Calculated properties

| Crystal | Symmetry | Method | Mean atomic volume [Å³/atom] |
|---|---|---|---|
| Fe₄TiY | F-43m | PET-OMat-S (machine-learned potential) | 14.4 |